Simulation summary

At the PBEsol on HSE06 geometries level, a vacancy–C defect pair (V_B–C_B) in h-boron nitride (at the measured lattice, charge 0, spin 1, about Cs symmetry, nucleus: N with 3 B at 1.44 to 1.46 Å, 2.39 Å from the atom with the most spin) (remark: not fully relaxed; the sign means little, as η is near 1) shows a quadrupole coupling eQVzz/h of ¹⁴N of 0.27 MHz.